First-principles data

| Crystal | Space group | System | Method | Remark | Result |
|---|---|---|---|---|---|
| WCrMn4 | F-43m | neutral Cr-on-W antisite, 24-atom cell, from the pure elements | TM | doubtful: it includes the strain energy of another functional's geometry | formation enthalpy 0.7 eV |
| La<sub>3</sub>Ga<sub>2</sub>Ge<sub>4</sub> | C2/m | (010)-oriented surface, 8.5 Å thin film | PBEsol | - | workfunction 3.7 eV |
| BaSrMnO4 | I4mm | - | HSE06 | - | calculated widest band gap in the vicinity of the Fermi level 2.110 eV; calculated HOMO-LUMO energy gap ΔE<sub>HL</sub> 2.110 eV; maximum site-projected spin moment 2.723 μ_B |
| Mg<sub>3</sub>La<sub>2</sub>YZn<sub>6</sub>In<sub>3</sub> | F222 | - | MACE-MPA-0 (machine-learned potential) | - | shear modulus (VRH average) 32.71 GPa; aggregate Young's modulus Y (VRH) 82.96 GPa; highest Gamma-point phonon wavenumber of the calculated cell 244.8 cm⁻¹; mixing enthalpy with respect to F222 MgLaZn<sub>2</sub>In and F222 MgYZn<sub>2</sub>In 0.955 meV/atom; Poisson's ratio (Voigt–Reuss–Hill average) 0.268; longitudinal wave velocity of the polycrystalline aggregate 4.214 km/s |
| LaPd<sub>2</sub>Sn<sub>2</sub> | C2/m | (010)-oriented surface, 3.4 Å thin film | r2SCAN+SOC | doubtful: it includes the strain energy of another functional's geometry | specific surface energy 1.3 J/m² |
| NaO4I | C2/c | Ca substituting for Na, 1 in 4 | PET-OMAD-S (machine-learned potential) | - | substitution energy E<sub>sub</sub> -3.8 eV |
| Pb7S3Se3Te | P1 | Bi substituting for Pb (site 2 of 7), 1 in 14 | LDA | - | substitution energy E<sub>sub</sub> 0.9 eV |
| ZrTe2S6 | C2/m | - | r2SCAN+rVV10 | - | calculated widest band gap in the vicinity of the Fermi level 1.123 eV; calculated HOMO-LUMO energy gap ΔE<sub>HL</sub> 1.123 eV |